Simulation summary

Formula & Symmetry & Theory & Energy of formation [eV per atom] \\
\hline
cubic Zr₃GeO₈ & P-43m, #215 & r²SCAN & -3.27 \\